First-principles data

[r²SCAN on r²SCAN+rVV10 geometries] amorphous As2Se3, one He atom, at one cell's lowest site, centred 2.81 Å from the nearest atom of the undisturbed glass, closest contact He to Se 3.12 Å (remark: not checked against measurements; a learned potential made the glass): ΔE_sol (free gas → dissolved state, negative if exothermic) = 0.08 eV